We ran r²SCAN on WFeSi [No. 216] and found that its energy above the ground-state hull is 97 meV atom⁻¹, its cohesive energy is 5.93 eV per atom, its crystal density is 10.62 g/cm^3 and its formation energy per atom including spin-orbit coupling is -0.145 eV per atom.
We ran r²SCAN on Li6Ir2O7 [P-1] and found that its magnetic moment is 0.00 μB/atom.
We ran r²SCAN on Fe7Zn [No. 139] and found that its volume-specific absorption cross-section σ_abs/V of a small sphere in H₂O (400–700 nm) is 16 μm²/μm³ and its volume-specific absorption cross-section σ_abs/V of a small sphere in H₂O (700–1350 nm) is 5.4 μm²/μm³.
When La2O2Se (lanthanum oxyselenide) [No. 194] is calculated with HSE, the calculated energy band gap is 3.20 eV.
We ran r²SCAN on MgHf3N4 [No. 221] and found that its CIE 1976 lightness is 75, its a* (CIELAB colour) is -13, its b* value is 38 and its CIELAB chroma C* is 41.
When La4NiFe3O12 [P-1] is calculated with HSE, the largest sphere-integrated Fe moment magnitude is 3.96 Bohr magnetons and the largest sphere-integrated Ni moment magnitude is 1.53 Bohr magnetons.
When AgCd3Hf3F20 [No. 176] is calculated with r²SCAN, the absolute value of the nuclear quadrupole coupling constant of hafnium is 675 MHz and the highest NQR transition frequency for Hf is 142 MHz.
When HgRuF5 [No. 15] is calculated with r2SCAN+rVV10, the volume is 13.3 A^3/atom.
When Gd2ThMg [No. 123] is calculated with r²SCAN, the real part of the relative permittivity at 633 nm is -6.9 and the imaginary part of the dielectric function at 633 nm is 23.
When Cu2Cr3TiS8 [R-3m] is calculated with r²SCAN, the magnetization is 0.39 T and the spin polarisation at the Fermi level is 75 %.
We ran r²SCAN on TiNbGe [No. 129] (remark: metallic, and in good metals electrons carry most of the heat) and found that its carrier thermal conductivity at 300 K according to the Wiedemann–Franz law is 34 W/(m K), its K/G is 2.23, its vl is 5.99 km s⁻¹, its S-wave velocity VS is 3.17 km s⁻¹, its average elastic wave velocity vm is 3.55 km s⁻¹, its θD is 416 K and its κL,min is 1.1 W/(m K).
We ran r2SCAN+U on NiReF6 [No. 148] and found that its mean Bader charge on nickel atoms is 1.54 e, its mean Bader charge on rhenium atoms is 2.58 e and its mean Bader charge on fluorine atoms is -0.69 e.
When NaAlMo2O8 [P-3m1] is calculated with r²SCAN, the ΔE(VB1–VB2) is 0.14 eV.
We ran r2SCAN+rVV10 shifted to the HSE06 gap on LiAgNpBr6 [No. 163] and found that its calculated blueshift of the absorption onset from the bandgap is 0.07 eV, its direct optical absorption onset E_onset at 10 μm⁻¹ is 2.83 eV, its coefficient of direct absorption for 589 nm light is 0.00 per μm and its maximum theoretical PV efficiency for a 0.5-micrometer-thick absorber (direct absorption only) is 10.1 %.
We ran r²SCAN on TlGaSiO4 [No. 159] and found that its effective hole mass parallel to the ab plane is 4.5 m₀ and its hole effective mass along c is 1.4 m₀.
We ran r²SCAN on SrMgZn2Ga2 [No. 164] and found that its bulk elastic modulus is 55 GPa.